DFT results

| Formula | Case | Method | Remark | Reactive adsorption energy from the gas (negative if exothermic) [eV] |
|---|---|---|---|---|
| SiH2I2 adsorbed on silicon (100)-(2×1) terminated with one Cl per dimer atom | coverage 0.85 per nm², reacted: split into SiH2ClI (with Cl from the surface, unbound) and I (on Si), 1 I-Si bond opened | rev-vdW-DF2//r²SCAN+rVV10 | not checked against measurements; other products may be lower | -0.44 |
| Zr(NMe2)4 adsorbed on α-cristobalite SiO2(101) with 4.9 single silanols per nm² | coverage 0.61 per nm², reacted: ZrC8H26N4 (with H2 from the surface, on O) | RPBE-D3//r²SCAN+rVV10 | the same calculation in r2SCAN+rVV10 missed its lab check; other products may be lower | -2.58 |